Computed values

Crystal	System	Method	Remark	⁶⁷Zn quadrupole coupling C_Q (eQV_zz/h) [MHz]
amorphous In-Zn oxide (In:Zn = 1:3)	Zn atom (bonded to 4 O; 2.83 Å from the defect) at an O vacancy (charge 0; the missing O was bonded to 2 In and 1 Zn; nearest metals In at 2.0 Å, In at 2.1 Å, Zn at 2.6 Å, Zn at 2.8 Å and Zn at 3.4 Å)	LAK on r²SCAN geometries	such values missed their lab check; a learned potential made the glass; it may ionize in a larger cell	45.5